[PBEsol on r²SCAN geometries] tungsten mononitride (WN) [Pm-3m], Na on the W site (remark: not checked against measurements): defect formation energy of dissolved Na, chemical potentials fixed by bulk Na and bulk W = 3.90 eV
[HISS] Ga vacancy near the SiO2/GaN(1-100) interface, 6.2 Å into the GaN from interface 2, at a site bonded to 4 N, Fermi level at the VBM of GaN, against α-Ga (remark: one site in one model; a hybrid's energy for a metal is a doubtful reference; not checked against measurements): ΔE_f, charge state 0 = 8.19 eV, ΔE_f, charge state -1 = 9.85 eV, ΔE_f, charge state -2 = 12.27 eV, ΔE_f, charge state -3 = 15.17 eV